[TASK] SrMg₂As₂ (space group I4/mmm): calculated bandgap = 1.44 eV
[PBEsol+DMFT] PtNi3 (space group P63/mmc): calculated bandgap = 0.00 eV